Simulation summary

## the aqueous cleavage of the Si-Si bond of SiH2(SiH3)-SiH3 (a cluster model of silicon) by HF, no further explicit waters, etchant at 1 mol/L, direct path with no adduct
LC-ωPBE-D3(BJ)/SMD//B3LYP-D4 results
remark: this method missed its lab check; the change with temperature is unreliable
log10 of the Eyring rate constant per bond (s⁻¹) at 80 °C and 1 M etchant: -16.3

## aqueous cleavage of the Ga-O bond of [Ga(OH)3-OSi(OH)3]⁻ (a cluster model of a silicate of Ga) by HF with H3O⁺, with 3 extra waters treated explicitly, 1 mol L⁻¹ preassembled etchant, metal first coordinates the incoming group
ωB97M-V/C-PCM//B3LYP-D4 results
remark: this method missed its lab check; the change with temperature is unreliable; the metal has fewer neighbors than in many solids, so may react far more easily than its film; the metal may hold too few waters; ωB97M-V's barriers on metals are below measured ones; forms with a further bridge, which can be much lower, were left out
per-bond log10 TST rate (rate in s⁻¹) for 1 M preassociated etchant at T = 80 °C: 8.1

## the aqueous oxidation of the Si-Si bond of Si(SiH3)2(OH)-SiH3 (a cluster model of silicon) by HO2⁻, no further explicit waters, etchant at 1 mol/L, multistep oxidation
LC-ωPBE-D3(BJ)/SMD//B3LYP-D4 results
remark: this method missed its lab check; the change with temperature is unreliable; with so few waters the separated reactants lie too high, so the etchant seems too reactive
log10 of the Eyring rate constant per bond (s⁻¹) at 80 °C and 1 M etchant: 6.1

## Ti(OH)3-NH2 + HF/H3O⁺ reaction (aq, Ti–N cleavage, cluster model of oxidized Ti nitride surface), with 3 extra waters treated explicitly, 1 mol L⁻¹ preassembled etchant, metal first coordinates the incoming group
PBE0-D3(BJ)/SMD//B3LYP-D4 results
remark: this method missed its lab check; the change with temperature is unreliable; the metal has fewer neighbors than in many solids, so may react far more easily than its film; the metal may hold too few waters; ωB97M-V's barriers on metals are below measured ones
per-bond log10 TST rate (rate in s⁻¹) for 1 M preassociated etchant at T = 80 °C: 6.9